We ran PET-MAD-S 1.6+D3(BJ) (machine-learned potential) on TiZrBa₂O₆ (Amm2) (-2% biaxial strain parallel to (100)) and found that its lowest optical phonon at the zone centre (negative if imaginary) is 81.36 cm⁻¹. When NiPd₂Pt (Pmm2) is calculated with EAM (force field), the lowest optical phonon at the zone centre (negative if imaginary) is 82.14 cm⁻¹.